We ran DFT-PBE on Mg2PBr (Cm) (under -3% of biaxial strain in the (11-20) plane (on the ordered crystal's own axes)) and found that its computed widest gap near the Fermi level is 0.293 eV and its computed gap between filled and empty levels is 0.293 eV.